First-principles data

Pt2NiCu3 (I4_1/amd), (001)-oriented surface, d_slab = 11.0 Å / MACE-MPA-0 (machine-learned potential) / E_surf 1.50 J/m2
PdPtSn (P31m) / rev-vdW-DF2 / D(E) averaged from about 0.4 eV below to about 0.4 eV above EF 0.263 states/eV per atom